First-principles data

At the r2SCAN meta-GGA level, the Zr atom at the Σ3 twist boundary on the (110) plane of bcc Mo (substituting for Mo 1.2 Å from the boundary plane, one solute atom per 0.84 nm²) (remark: this method missed its lab check) shows a segregation energy ΔE_seg from a bulk Mo substitutional site (negative if bound) of 0.07 eV.